Calculated properties

* amorphous SiO2 surface model (OH coverage = 4.1 nm⁻²), band of the antisymmetric Si-Cl stretch of Cl bonded to Si (one mode per cell) at the reacting site after the step O-H* + Si(nPr)Cl3 → O-Si(nPr)Cl2* + HCl, in-plane cell area of 1.5 nm²: r²SCAN+rVV10 (remark: such values missed their lab check in r2SCAN+rVV10; one small patch, and a learned potential made the glass; the product may have lower forms) harmonic wavenumber 563 cm⁻¹, harmonic wavenumber with deuterium substituted for hydrogen 561 cm⁻¹